(101) surface of α-cristobalite SiO2 with 4.9 Q³ silanols/nm², band of the O-H stretch of OH bonded to Mo (one mode per cell) at the reacting site after the step O-MoCl4* + H2O + H2O → O-MoCl3(OH)* + HCl + H2O (earlier: MoCl5 binds at O-H and loses Cl as HCl), cell area 1.6 nm² by r2SCAN+rVV10 (remark: the product may have lower forms) => mean length of the stretching bonds 0.970 Å, Cartesian force constant between the bond's two atoms (along the bond) 46.1 eV/Å²